## PtTiS4 (P2/m)
PBE+D3(BJ) results
density ρ: 5.652 g cm⁻³
average nearest-neighbour interatomic distance: 2.405 angstrom
a: 5.444 angstrom
b lattice parameter: 3.477 angstrom
lattice parameter c: 5.764 angstrom
conventional-cell β: 91.81 deg

## VRu3O6 (R3)
DFT-PBEsol results
remark: doubtful
density ρ: 7.519 g cm⁻³
average nearest-neighbour interatomic distance: 1.943 angstrom
a: 4.711 angstrom
lattice parameter c: 15.52 angstrom
mean bond length between the Ru site and its 6 nearest neighbours: 2.049 angstrom

## InSbSTe2 (R3m)
PBE+D3(BJ) results
density ρ: 6.227 g cm⁻³
average nearest-neighbour interatomic distance: 2.893 angstrom
a: 4.127 angstrom
lattice parameter c: 28.41 angstrom
mean bond length between the In site and its 6 nearest neighbours: 2.862 angstrom

## HgLi2SiTe4 (I-42m)
DFT-r2SCAN results
density ρ: 5.109 g cm⁻³
average nearest-neighbour interatomic distance: 2.620 angstrom
a: 6.228 angstrom
lattice parameter c: 12.62 angstrom
mean bond length between the Li site and its 4 nearest neighbours: 2.727 angstrom

## Al5In2Sb7 (I-4m2)
DFT-PBEsol results
density ρ: 4.693 g cm⁻³
average nearest-neighbour interatomic distance: 2.696 angstrom
a: 4.435 angstrom
lattice parameter c: 43.78 angstrom
mean bond length between the Sb site and its 4 nearest neighbours: 2.714 angstrom

## ordered Cd0.75Zn0.25Te (Cmmm)
DFT-PBEsol results
density ρ: 7.247 g cm⁻³
average nearest-neighbour interatomic distance: 2.828 angstrom
a: 8.423 angstrom
b lattice parameter: 11.86 angstrom
lattice parameter c: 4.190 angstrom
first-shell ⟨d⟩ at the Te site: 2.923 angstrom

## WVSe2Te2 (P-6m2)
rev-vdW-DF2 results
density ρ: 7.892 g cm⁻³
average nearest-neighbour interatomic distance: 2.621 angstrom
a: 3.410 angstrom
lattice parameter c: 13.54 angstrom
mean bond length between the V site and its 6 nearest neighbours: 2.674 angstrom

## Mo3HfO8 (Immm)
DFT-PBE results
density ρ: 6.911 g cm⁻³
average nearest-neighbour interatomic distance: 2.028 angstrom
a: 6.351 angstrom
b lattice parameter: 6.702 angstrom
lattice parameter c: 6.710 angstrom
mean bond length between the Mo site and its 6 nearest neighbours: 2.041 angstrom